Calculated properties

[PBEsol on rescaled r2SCAN geometries (VASP)] gallium monoarsenide (space group F-43m), phosphorus on an arsenic site at an antiphase domain boundary lying on (110), after lateral translation from the ideal structure, q = 0, ΔE = E(defect at fault) − E(defect in bulk) (remark: not checked against measurements; the reference site may not be converged): site energy (1.1 Å from the fault's middle, beside 1 As and 3 Ga) = 0.022 eV, site energy (3.0 Å from the fault's middle, beside 4 Ga) = -0.022 eV
[HSE06] θ-aluminum(III) oxide (space group C2/m), vacancy-vacancy pair (V_Al–V_O), charge 0, spin 1/2, on the Al site with 4 O at a mean 1.77 Å and the O site with 3 Al at a mean 1.83 Å, about Cs symmetry, nucleus: Al with 4 O at 1.75 to 1.80 Å, 4.32 Å from the atom with the most spin, mean of 2 alike: quadrupole coupling eQVzz/h of ²⁷Al = 5.51 MHz, field-gradient asymmetry η = 0.76, net spin on the atom (in its Voronoi cell) = 0.000 electrons
[r2SCAN+rVV10] bare W(110), reaction HfCpCl3 → Hf(C5H5)Cl2* + Cl* (HfCpCl3 = trichloro(cyclopentadienyl)hafnium) at a full inhibitor layer of acetic acid (bound by AcOH → C2H3O2* + ½ H2; 7.4 per nm²), 1.48 nm² cell (remark: the inhibitors move aside, over an unknown barrier): reacting Hf-Cl distance at the transition state = 3.17 Å, reacting Cl-W distance at the transition state = 2.91 Å
[PBE0-D3(BJ)/SMD//B3LYP-D4] hydrolysis of the Si-Si bond in SiHF2-SiH3 (a cluster model of silicon) in aqueous solution, +3 explicit H2O, pure H2O, associative (remark: this method missed its lab check; the change with temperature is unreliable): log10 of the Eyring rate per bond in s⁻¹ (80 °C, in pure water) = -0.3, log10 of the Eyring rate per bond in s⁻¹ (160 °C, in pure water) = 0.6
[PBEsol on rescaled r2SCAN geometries] titanium(III) nitride (space group Fm-3m), freestanding 2.99-nm-thick (110)-oriented thin film, 20 ML thick (remark: not checked against measurements): excess energy over the bulk crystal (0 K) = 0.117 eV/atom, excess energy per nominal surface area (0 K) = 2.99 J/m²
[HSE06 ΔSCF on r2SCAN+rVV10 geometries] dried amorphous SiO2 surface with strained, exposed Si and a free OH density of 1.4 nm⁻², C atom (bonded to 3 H and C; one of 2 alike) of intact adsorbed AlMe2(OiPr), adsorption density 0.69 nm⁻² (remark: not checked against measurements; one small patch, and a learned potential made the glass; the surface is metastable, as it has a lower form; at best metastable, as a reacted form is lower): core-level C 1s binding-energy shift (relative to C bonded to 3 H and C in gaseous AlMe2(OiPr)) = 0.62 eV
[harmonic transition-state theory on rev-vdW-DF2] the reaction Si2H6* + I* → SiH3SiH2* + HI* on Si-terminated TiSi(210) (axes b < c < a) (remark: this method missed its lab check on barriers; an adsorbate has partly split; the barrier may be far too high, as the path may not begin at the reactant's lowest pose; only an estimate, as no saddle converged): log10 of the forward rate constant in s⁻¹ (200 °C, per site at unit coverages) = -6.1, log10 of the forward rate constant in s⁻¹ (300 °C, per site at unit coverages) = -2.5, log10 of the forward rate constant in s⁻¹ (400 °C, per site at unit coverages) = 0.1
[RPBE-D3//r2SCAN+rVV10] RuO4 adsorption on Si(100)-2×1 with a single Cl on each atom of every dimer, 0.85 intact molecules per nm² (remark: not checked against measurements; at best metastable, as a reacted form is lower in r2SCAN+rVV10; a bond of the surface opens): adsorption energy (negative if bound) = -1.00 eV
[CCSD(T)//PBE0-D3(BJ)] the gas-phase reaction CoCp(CO)(NH3) → CoCp(CO) + NH3 (remark: a ground state's spin is unsure; a large T1 diagnostic): bond dissociation enthalpy at 298 K = 50.8 kJ/mol
[r2SCAN+rVV10] amorphous HfO2 surface at a coverage of 6.7 OH per nm², Cl atom (bonded to Mo, and to Hf of the surface; accepting an H bond from O) of intact adsorbed MoOCl4, adsorption density 0.84 nm⁻² (remark: one small patch, and a learned potential made the glass; at best metastable, as a reacted form is lower; a bond of the surface opens): bond length Cl-Mo = 2.57 Å, bond length Cl-Hf (to the surface) = 2.86 Å, hydrogen-bond length from H to its acceptor (accepted from O) = 2.35 Å, height above the adsorbate-free surface's top heavy atom = -0.9 Å
[r2SCAN] TiAl (space group P4/mmm), slip by 1/6[11-2] on (111), under 2% compressive biaxial strain in the plane: slip vector length = 1.614 Å
[r2SCAN+rVV10] SrTiO3 (perovskite, 4 f.u. cell, 1 Zr in place of Ti), coherent (111) epilayer on SrRuO3 substrate, SG P1 (remark: not checked against measurements; for one orientation of the dopants): largest displacement of O from its ideal site = 0.40 Å